Compound & Symmetry & Theory & Remark & Result \\
\hline
CuV2O6 & P-1 & r2SCAN+U with independent particles and r2SCAN+U's gap, where absorption reaches 1 per μm & by direct transitions alone, 0.49 eV above the indirect gap & photon energy at which absorption reaches 1 per μm 2.45 eV \\
diindium pentatelluride(I) & - & HSE06, with r2SCAN's spin-orbit correction & - & calculated band gap in the photodiode 1.23 eV \\
Li2Tl2GeTe4 & Fmm2 & HSE & - & calculated least direct gap 1.02 eV; calculated band gap with spin-orbit coupling 0.81 eV \\
GaSiO$_3$ & P$\bar{3}$1m & DD-RSH-CAM with spin-orbit coupling & - & calculated excess of the least direct gap over the band gap by DD-RSH-CAM 0.00 eV \\